Simulation summary

Ti5Mo2 [I4/mmm]
functional: GGA-PBEsol
V/N: 16.2 Å³ per atom

NaFe2Sb2 [I4/mmm], -0.8% uniaxial strain along [100]
functional: GGA-PBEsol
magnetic moment per atom: 0.82 Bohr magnetons per atom

LiScSeTe [R3m]
functional: r²SCAN
remark: doubtful
directionally averaged hole effective mass (harmonic mean): 0.931 m₀

Pb4SSeTe2 [Pmmm]
functional: GGA-PBEsol
V/N: 30.5 Å³ per atom